Calculated properties

InGaZnO4 in the amorphous phase, O atom (neighbours Ga at 1.85 Å (which has 4 O), Ga at 1.88 Å (5 O), In at 2.27 Å (4 O); 2.61 Å from the defect) at an O vacancy (charge +1; the missing O was bonded to 2 In, 1 Ga and 1 Zn; nearest metals In at 2.0 Å, Zn at 2.2 Å, Ga at 2.3 Å, In at 2.8 Å and Zn at 3.2 Å) / r²SCAN (remark: not checked against measurements; a learned potential made the glass; it may ionize in a larger cell; this form is never the stable one in HSE06) / ¹⁷O a_iso: -78.8 MHz / smallest-magnitude principal value of the ¹⁷O hyperfine tensor: -72.7 MHz / intermediate-magnitude principal component of the oxygen-17 hyperfine interaction: -73.0 MHz / principal value of A(¹⁷O) with the largest magnitude: -90.5 MHz
Hf2Si2O5N2 glass, reaction Si-O + H2O → Si-OH + H-O of one molecule with one Si-O bond, representative scissile bond of 1.59 Å, attacked Si center bearing 3 O and 1 N, departing O 2-fold coordinated by Si with a bond angle of 171° / r2SCAN on r2SCAN+rVV10 geometries (remark: the same calculation in r2SCAN+rVV10 missed its lab check on reaction energies; a learned potential made the glass; other bonds change too; the search is unsure in glasses with a metal; the attacked bond doesn't fully break) / net reaction energy E_rxn (reference: molecule in vacuum and empty glass matrix, negative values favorable): 1.00 eV
amorphous phase of In-Ga-Zn-O with 2:1:1 cation stoichiometry, O atom (bonded to 3 Ga and 1 Zn; to 2 Ga and 1 Zn without the defect; 2.59 Å from the defect) at interstitial H (charge -1; as H on metal; nearest metals Ga at 1.7 Å, Ga at 1.7 Å, Ga at 2.8 Å, Ga at 3.1 Å and Zn at 3.3 Å) / r²SCAN (remark: such values missed their lab check; a learned potential made the glass; usually not the lowest form at this charge) / ¹⁷O quadrupolar coupling constant C_Q: -3.80 MHz / electric field gradient asymmetry parameter: 0.78
Si-terminated Mo3Si(110) with an adlayer of CH, periodic surface cell of 1.35 square nanometres / r2SCAN+rVV10//rev-vdW-DF2 (remark: not checked against measurements) / mean reaction energy per adsorbate for forming the adlayer from CH4(g) and H2(g), at 0.7 nm⁻²: 1.47 eV / mean reaction energy per adsorbate for forming the adlayer from CH4(g) and H2(g), at 3.0 nm⁻²: 1.46 eV / mean reaction energy per adsorbate for forming the adlayer from CH4(g) and H2(g), at 5.9 nm⁻²: 1.49 eV / mean reaction energy per adsorbate for forming the adlayer from CH4(g) and H2(g), at 8.9 nm⁻²: 1.58 eV / mean reaction energy per adsorbate for forming the adlayer from CH4(g) and H2(g), at 11.8 nm⁻²: 1.66 eV
shorted parallel-plate capacitor made of (0001)-oriented WZ AlN and (001)-oriented, silicon-terminated NiSi2 electrodes, t = 8 cation planes, NiSi2 (C1, fluorite) strained to film, abrupt, single-domain / PBEsol with a finer k-mesh on r2SCAN+rVV10 geometries (remark: the same calculation in r2SCAN+rVV10 missed its lab check; an electrode reconstructed; includes any change in the interface's bonding) / n-type SBH difference between polarization states (away from minus toward the electrode): -0.70 eV
tetragonal zirconia, molybdenum substituting for zirconium / r²SCAN / Bader charge of the Mo atom in charge state +2: 2.85 e / Bader charge of the Mo atom in charge state +1: 2.59 e / Bader charge of the Mo atom in charge state 0: 2.31 e / Bader charge of the Mo atom in charge state -1: 1.89 e
an extra Sr atom in amorphous SiO2, Fermi level at mid-gap / r²SCAN (remark: not checked against measurements; a learned potential made the glass) / preferred charge state: 2 e
Mg-doped ZnO (P63mc, 2.78% of Zn sites substituted, 1.2×10²¹ cm⁻³), periodic charge-neutral doping, pristine r2SCAN lattice constants, SOC not included / HSE06 on r2SCAN geometries (remark: not checked against measurements) / conduction band velocity normalized to the undoped band's at the level one electron per dopant would reach (corrected for the dopant array's band folding): 1 / unfolded conduction band (CB) weight at the Fermi level for an electron density equal to the dopant density: 99 % / Mg character of the conduction band at the Fermi level corresponding to one electron per dopant: 0.4 % / wavefunction weight of the undoped conduction band on the replaced atom, at the nominal Fermi level for one electron per impurity atom: 1.3 %
SrAu3In3 (Pmmn, orthorhombic), r2SCAN-optimized geometry with lattice parameters a < b < c / PBEsol + Boltzmann transport with a constant mean free path (remark: the same calculation in r2SCAN missed its lab check) / apparent carrier concentration from the magnitude of the mean Hall coefficient at 295 K: 5.14 ×10²² cm⁻³ / Hall mobility at 295 K normalized to a 1 nm mean free path: 0.687 cm2/V·s
bare Ru(0001), reaction Hf(NMe2)4 → Hf(NMe2)3* + NMe2* (Hf(NMe2)4 = tetrakis(dimethylamido)hafnium) at a full inhibitor layer of methoxytrimethylsilane (bound by SiMe3(OMe) → SiC4H11O* + ½ H2; 2.5 per nm²), 1.57 nm² cell, gas at 10 Pa / transition-state theory on r2SCAN+rVV10 (remark: not checked against measurements; from a constrained structure, not a true saddle; the inhibitors move aside, over an unknown barrier; with estimated vibrations) / log10(A / s⁻¹) for the reaction from the adsorbed state at 250 °C: 8.6 / log10 of the rate constant from the adsorbed state in s⁻¹ at 250 °C: -1.7
electron ionization of gaseous AlH(CF3) with neutral loss of AlH to leave CF3⁺ and 2 free electrons / ωB97M-V//ωB97X-D3(BJ) (remark: not checked against measurements) / 0 K thermochemical threshold energy: 10.72 eV
single Co adatom on Al-substituted Cu(100) (Al in 1/4 of the top layer) / transition-state theory on PBEsol with r2SCAN+rVV10's prefactor (remark: not checked against measurements; the added element's arrangement is assumed) / k_hop per path along the easiest direction (T = 25 °C): 0.18 s⁻¹ / k_hop per path along the easiest direction (T = 100 °C): 86 s⁻¹ / k_hop per path along the easiest direction (T = 250 °C): 99000 s⁻¹ / k_hop per path along the easiest direction (T = 400 °C): 4.9e+06 s⁻¹
formation of the WF2⁺/NH2⁻ ion pair in electron collisions with free WF2(NH2) molecules / B2GP-PLYP-D3(BJ)//ωB97X-D3(BJ) (remark: not checked against measurements; a ground state's spin is unsure) / 0 K thermochemical threshold energy: 11.77 eV
vacancy-compensated Be-doped wurtzite Al0.75Sc0.25N (Be on 6.25% of cation sites, vacancies on 2.08% of N sites), σ = 0, single SQS configuration, Al33Sc12Be3N47 / r²SCAN (remark: the same calculation in r2SCAN+rVV10 missed its lab check) / electromechanical coupling coefficient k_t²: 13.9 %
wurtzite ZnO containing 25 at.% calcium relative to total cations, (0001) film, ε_xx = ε_yy = +1%, single SQS cell (Zn36Ca12O48), single ferroelectric domain / r2SCAN+rVV10 (remark: not checked against measurements) / piezoelectric coefficient e33: 1.88 C/m² / piezoelectric coefficient e31: -0.59 C/m² / piezoelectric coefficient e15: -0.39 C/m² / thin-film piezoelectric stress constant e31,f (clamped): -2.00 C/m²
amorphous SiO2 with 4.1 OH per nm², H2 adsorbed on a full inhibitor layer of HCOOH (bound by HCOOH + OH* → CHO2* + H2O; 4.1 per nm²), 1.45 nm² cell / transition-state theory on HSE06-D3(BJ)//r2SCAN+rVV10 (remark: r2SCAN+rVV10 missed its lab check on layers' densities and losses; one patch of a glass that a learned potential made; the slab has a lower form) / Arrhenius activation energy of molecular desorption at 250 °C: 0.02 eV / log10 of the rate coefficient for molecular desorption in s⁻¹ at 150 °C: 12.4 / log10 of the rate coefficient for molecular desorption in s⁻¹ at 250 °C: 12.5 / log10 of the rate coefficient for molecular desorption in s⁻¹ at 350 °C: 12.5 / log10 of the rate coefficient for molecular desorption in s⁻¹ at 450 °C: 12.5